First-principles data

r2SCAN predicts that the (101) surface of Bi2O2Se (I4/mmm) (11.2 Å film) has an EA of 3.10 eV. WC gives HfZrTiGeO8 (Pmmm) (remark: doubtful: the cell and its end members may not have kept one structure) a mixing energy relative to Hf2TiGeO8 and Zr2TiGeO8 in the Pmmm structure of 0.246 meV per atom. PBE+D3(BJ) predicts that orthorhombic BiSbS2I2 (Pmn21) has a V/N of 29.4 Å3/atom. r2SCAN+rVV10 predicts that an orthorhombic dibismuth triselenide(100) slab (Pnma) (11.7 Å thick film) (remark: doubtful: it includes the strain energy of another functional's geometry) has a surface formation energy of 0.24 J m⁻². LDA gives tetragonal CoNiAl2 (P4/mmm) (remark: doubtful) an average Fermi velocity of 3.514 10⁵ m/s. PBE gives Mn3NiTe4 (P2/m) a density of states within about 0.4 eV of the Fermi energy of 0.688 states/eV per atom, a DOS spin polarization near EF of -6.28 % and a highest spin magnetic moment among all atomic sites of 3.809 μ_B. PBE predicts that an orthorhombic Sc2AlN3(001) slab (Immm) (4.6 Å thick film) has an average nearest-neighbour interatomic distance of 2.097 Å, a vertical distance between the film's topmost and bottommost nuclei of 2.910 Å and a closest atom–atom distance of 2.073 Å. PBE gives the (100) surface of TaNbP2 (Imm2) (5.0 Å film) a work function Φ of 4.54 eV. PBEsol gives Si3C2Ge (I-4m2) (remark: without LO-TO splitting) a highest-frequency Γ mode without LO–TO splitting of 735 cm-1. r2SCAN gives a monoclinic Mg4ZnO5(100) slab (C2/m) (12.9 Å thick film) a computed min. direct gap of 0.582 eV. BLYP gives a tetragonal YTiSi(100) slab (P4/nmm) (6.1 Å thick film) (remark: doubtful) a net spin moment of 0.21 μB per atom. PBE gives InGaN2 (P-4m2) a bulk elastic modulus of 142 GPa.